Simulation summary

crystal  symmetry  method  remark  alloy formation enthalpy from the P4/mmm parent compounds Cs2LiInCl6 and Cs2LiGaCl6 [meV/atom]
ordered Cs2LiIn0.5Ga0.5Cl6  I4/mmm, No. 139  GGA-PBEsol  doubtful: the cell and its end members may not have kept one structure  -1.502